Calculated properties

SevenNet-0 (machine-learned potential) run on BeZn3S4 (P3m1) finished: lowest optical phonon at the zone centre (negative if imaginary) = 60.21 cm⁻¹
PET-MAD-S 1.6 (machine-learned potential) run on WMoPt2 (Pm) finished: lowest optical phonon at the zone centre (negative if imaginary) = 83.13 cm⁻¹
DFT-PBEsol run on ScInAl2O6 (R3) finished: lowest optical phonon at the zone centre (negative if imaginary) = 169.5 cm⁻¹
SevenNet-0 (machine-learned potential) run on Fe6Co2PtNi3 (Pm) finished: lowest optical phonon at the zone centre (negative if imaginary) = 93.98 cm⁻¹
PET-OMAD-S (machine-learned potential) run on SrTiPt2Ga2 (Imm2) finished: lowest optical phonon at the zone centre (negative if imaginary) = 64.76 cm⁻¹
MACE-MPA-0 (machine-learned potential) run on tetragonal As1 Ge2 N4 Tl1 (I-4) finished: lowest optical phonon at the zone centre (negative if imaginary) = -158.0 cm⁻¹
DFT (r2SCAN) run on ZnO (P42/mnm), +3% biaxial strain in the (001) plane finished: lowest optical phonon at the zone centre (negative if imaginary) = 73.95 cm⁻¹
MACE-MPA-0+D3(BJ) (machine-learned potential) run on orthorhombic Mg2 O6 Si1 Zr1 (Pmm2) finished: lowest optical phonon at the zone centre (negative if imaginary) = -128.3 cm⁻¹